DFT results

- (001) surface of SnF4, reaction Sn* + 4 F* + 2 SiH4(g) → Sn vacancy + SnH2F2(g) + 2 SiH3F(g) at a top Sn atom (originally bonded to 6 F), surface unit cell of 1.65 nm²: r²SCAN+rVV10 (remark: this method missed its lab check on which materials etch) overall ΔE per removed atom 2.81 eV
- (111) surface of SrF2, reaction Sr* + 2 F* + 2 CH3OH(g) → Sr vacancy + Sr(OCH3)2(g) + 2 HF(g) at a top Sr atom (originally bonded to 7 F), surface unit cell of 1.29 nm²: r²SCAN+rVV10 (remark: this method missed its lab check on which materials etch) overall ΔE per removed atom 8.21 eV
- bulk CuCl (F-43m), etch reaction CuCl(s) + DME(g) → CuCl(DME)(g) (DME = 1,2-dimethoxyethane): HSE06-D3(BJ)//r²SCAN+rVV10 (remark: only r2SCAN+rVV10 has a lab check's verdict) overall ΔE per removed atom 1.16 eV
- ZrF4 in amorphous form, reaction Zr* + 4 F* + 3 Hacac(g) → Zr vacancy + ZrF(acac)3(g) + 3 HF(g) at a top Zr atom (originally bonded to 6 F), surface unit cell of 1.39 nm²: rev-vdW-DF2//r²SCAN+rVV10 (remark: r2SCAN+rVV10 missed its lab check on which materials etch; one site of one small amorphous model) overall ΔE per removed atom 2.49 eV
- fluorinated rutile SnO2(110) (9.3 F/nm²), reaction Sn* + 4 F* + CH3CN(g) → Sn vacancy + SnF4(CH3CN)(g) at a top Sn atom (originally bonded to 5 O and 1 F), surface unit cell of 1.29 nm²: ωB97M-V//r²SCAN+rVV10 (remark: not checked against measurements; sensitive to the slab's thickness) overall ΔE per removed atom 5.18 eV
- sixfold-coordinated site on GaF3(01-12), reaction Ga* + 3 F* + 3 SiBr4(g) → Ga vacancy + GaBr3(g) + 3 SiFBr3(g) at a top Ga atom (originally bonded to 6 F), surface unit cell of 2.01 nm²: HSE06-D3(BJ)//r²SCAN+rVV10 (remark: r2SCAN+rVV10 missed its lab check on which materials etch) overall ΔE per removed atom 1.08 eV
- (110) surface of NiF2, reaction Ni* + 2 F* + pyridine(g) → Ni vacancy + NiF2(py)(g) (py = pyridine) at a top Ni atom (originally bonded to 5 F), surface unit cell of 1.20 nm²: rev-vdW-DF2//r²SCAN+rVV10 (remark: not checked against measurements) overall ΔE per removed atom 2.81 eV
- YF3(010) carrying one additional YF3 formula unit, reaction Y* + 3 F* + 2 SiCl4(g) → YFCl2(g) + 2 SiFCl3(g) at the added Y atom (originally bonded to 6 F), surface unit cell of 1.66 nm²: r²SCAN+rVV10 (remark: this method missed its lab check on which materials etch) overall ΔE per removed atom 2.45 eV
- fluorinated (0001)-oriented alpha-phase Al2O3, fluorine areal density 10.2×10¹⁴ cm⁻², reaction Al* + 3 F* + NMe3(g) → Al vacancy + AlF3(NMe3)(g) at a top Al atom (originally bonded to 3 F and 3 O), restructured surface, 1.37 nm² supercell: ωB97M-V//r²SCAN+rVV10 (remark: not checked against measurements; the surface has many rebuilt forms, and lower ones may exist) overall ΔE per removed atom 2.60 eV
- β-ZrF4(100) with one added ZrF4 unit, reaction Zr* + 4 F* + 3 HCOOH(g) → ZrF(HCOO)3(g) + 3 HF(g) at the added Zr atom (originally bonded to 6 F), 1.54 nm² cell: RPBE//r²SCAN+rVV10 (remark: r2SCAN+rVV10 missed its lab check on which materials etch) overall ΔE per removed atom 1.09 eV
- (11-20) facet of α-AlF3, reaction Al* + 3 F* + 2 PMe3(g) → Al vacancy + AlF3(PMe3)2(g) at a top Al atom (originally bonded to 5 F), surface unit cell of 1.39 nm²: RPBE//r²SCAN+rVV10 (remark: not checked against measurements) overall ΔE per removed atom 0.63 eV
- clean MgO(100) surface, reaction Mg* + 2 HCl(g) + N2H4(g) → Mg vacancy holding 2 H + MgCl2(N2H4)(g) at a top Mg atom (originally bonded to 5 O), surface unit cell of 1.41 nm²: RPBE//r²SCAN+rVV10 (remark: not checked against measurements) overall ΔE per removed atom -0.26 eV
- HfOF2 in amorphous form, reaction Hf* + 4 F* + 3 HCOOH(g) → Hf vacancy + HfF(HCOO)3(g) + 3 HF(g) at a top Hf atom (originally bonded to 6 F), surface unit cell of 1.39 nm²: RPBE//r²SCAN+rVV10 (remark: r2SCAN+rVV10 missed its lab check on which materials etch; one site of one small amorphous model) overall ΔE per removed atom 1.95 eV
- clean bixbyite Sc2O3(111), reaction Sc* + 3 CH3COOH(g) → Sc vacancy holding 3 H + Sc(CH3COO)3(g) at a top Sc atom (originally bonded to 5 O), surface unit cell of 1.67 nm²: ωB97M-V//r²SCAN+rVV10 (remark: r2SCAN+rVV10 missed its lab check on which materials etch) overall ΔE per removed atom -0.71 eV
- bulk Y2O3 crystal (Ia-3), etch reaction 1/2 Y2O3(s) + 3 HCl(g) + CH3CN(g) → YCl3(CH3CN)(g) + 1.5 H2O(g): RPBE//r²SCAN+rVV10 (remark: only r2SCAN+rVV10 has a lab check's verdict) overall ΔE per removed atom -0.90 eV
- bulk InF3 crystal (R-3c), etch reaction InF3(s) + Hacnac(g) → InF2(acnac)(g) + HF(g) (acnac = 4-iminopent-2-en-2-olate): rev-vdW-DF2//r²SCAN+rVV10 (remark: only r2SCAN+rVV10 has a lab check's verdict) overall ΔE per removed atom 2.12 eV
- fluorinated monoclinic HfO2(-111) surface at a F coverage of 18.3 nm⁻², reaction Hf* + 4 F* + C2H6(g) → Hf vacancy + HfF3(C2H5)(g) + HF(g) at a top Hf atom (originally bonded to 6 F; already out on the surface, 6.3 Å from its lattice site), restructured surface, 1.31 nm² supercell: rev-vdW-DF2//r²SCAN+rVV10 (remark: r2SCAN+rVV10 missed its lab check on which materials etch; the surface has many rebuilt forms, and lower ones may exist; the surface is metastable, as it has a lower form) overall ΔE per removed atom 4.29 eV
- bulk Fe (Im-3m), etch reaction Fe(s) + 2 HCl(g) + 2 N2H4(g) → FeCl2(N2H4)2(g) + H2(g): RPBE//r²SCAN+rVV10 (remark: only r2SCAN+rVV10 has a lab check's verdict) overall ΔE per removed atom -1.11 eV
- bulk AgCl crystal (Fm-3m), etch reaction AgCl(s) + TMEDA(g) → AgCl(TMEDA)(g) (TMEDA = tetramethylethylenediamine): rev-vdW-DF2//r²SCAN+rVV10 (remark: only r2SCAN+rVV10 has a lab check's verdict) overall ΔE per removed atom 0.47 eV
- bulk LaF3 crystal (P-3c1), etch reaction LaF3(s) + 3 Htfac(g) → La(tfac)3(g) + 3 HF(g) (tfac = trifluoroacetylacetonate): ωB97M-V//r²SCAN+rVV10 (remark: only r2SCAN+rVV10 has a lab check's verdict) overall ΔE per removed atom 3.51 eV
- bulk CuCl2 crystal (C2/m), etch reaction CuCl2(s) + 2 HNMe2(g) → Cu(NMe2)2(g) + 2 HCl(g): rev-vdW-DF2//r²SCAN+rVV10 (remark: only r2SCAN+rVV10 has a lab check's verdict) overall ΔE per removed atom 2.44 eV
- (100) surface of HfF4, reaction Hf* + 4 F* + H2O(g) → Hf vacancy + HfF3(OH)(g) + HF(g) at a top Hf atom (originally bonded to 6 F), surface unit cell of 1.52 nm²: HSE06-D3(BJ)//r²SCAN+rVV10 (remark: r2SCAN+rVV10 missed its lab check on which materials etch) overall ΔE per removed atom 3.68 eV
- ZnF2(110) carrying one additional ZnF2 formula unit, reaction Zn* + 2 F* + 2 HCOOH(g) → Zn(HCOO)2(g) + 2 HF(g) at the added Zn atom (originally bonded to 5 F), surface unit cell of 1.65 nm²: ωB97M-V//r²SCAN+rVV10 (remark: r2SCAN+rVV10 missed its lab check on which materials etch) overall ΔE per removed atom 1.89 eV
- bulk Ni (Fm-3m), etch reaction Ni(s) + 2 HCl(g) + N2H4(g) → NiCl2(N2H4)(g) + H2(g): r²SCAN+rVV10 overall ΔE per removed atom -0.33 eV
- fivefold site on the (100) surface of ScF3, reaction Sc* + 3 F* + 2 H2O(g) → Sc vacancy + ScF(OH)2(g) + 2 HF(g) at a top Sc atom (originally bonded to 5 F), surface unit cell of 1.62 nm²: rev-vdW-DF2//r²SCAN+rVV10 (remark: r2SCAN+rVV10 missed its lab check on which materials etch; includes a rearrangement of the surface; the vacancy's form may be peculiar to r2SCAN+rVV10) overall ΔE per removed atom 6.24 eV
- bulk LaCl3 crystal (P63/m), etch reaction LaCl3(s) + DME(g) → LaCl3(DME)(g) (DME = 1,2-dimethoxyethane): RPBE//r²SCAN+rVV10 (remark: only r2SCAN+rVV10 has a lab check's verdict) overall ΔE per removed atom 0.37 eV
- fivefold site on the (01-12) surface of CrF3, reaction Cr* + 3 F* + Hacac(g) → Cr vacancy + CrF2(acac)(g) + HF(g) at a top Cr atom (originally bonded to 5 F), surface unit cell of 1.27 nm²: HSE06-D3(BJ)//r²SCAN+rVV10 (remark: r2SCAN+rVV10 missed its lab check on which materials etch; includes a rearrangement of the surface) overall ΔE per removed atom 5.18 eV
- clean CaO(100) surface, reaction Ca* + 2 Hhfac(g) → Ca vacancy holding 2 H + Ca(hfac)2(g) at a top Ca atom (originally bonded to 5 O), surface unit cell of 1.37 nm²: HSE06-D3(BJ)//r²SCAN+rVV10 (remark: r2SCAN+rVV10 missed its lab check on which materials etch) overall ΔE per removed atom -0.82 eV
- bulk FeF3 crystal (R-3c), etch reaction FeF3(s) + 2 CH4(g) → FeF(CH3)2(g) + 2 HF(g): rev-vdW-DF2//r²SCAN+rVV10 (remark: only r2SCAN+rVV10 has a lab check's verdict) overall ΔE per removed atom 4.41 eV
- β-PbF2(111) slab, reaction Pb* + 2 F* + SiBr4(g) → Pb vacancy + PbFBr(g) + SiFBr3(g) at a top Pb atom (originally bonded to 7 F), surface unit cell of 1.35 nm²: rev-vdW-DF2//r²SCAN+rVV10 (remark: r2SCAN+rVV10 missed its lab check on which materials etch; may include a rearrangement of the surface; the vacancy's form may be peculiar to r2SCAN+rVV10) overall ΔE per removed atom 2.29 eV
- bulk MgF2 crystal (P42/mnm), etch reaction MgF2(s) + 2 CH3OH(g) → Mg(OCH3)2(g) + 2 HF(g): HSE06-D3(BJ)//r²SCAN+rVV10 (remark: only r2SCAN+rVV10 has a lab check's verdict) overall ΔE per removed atom 5.54 eV
- δ-ZnCl2(100), reaction Zn* + 2 Cl* + 2 SMe2(g) → Zn vacancy + ZnCl2(SMe2)2(g) at a top Zn atom (originally bonded to 4 Cl), 1.82 nm² cell: r²SCAN+rVV10 (remark: not checked against measurements) overall ΔE per removed atom 0.79 eV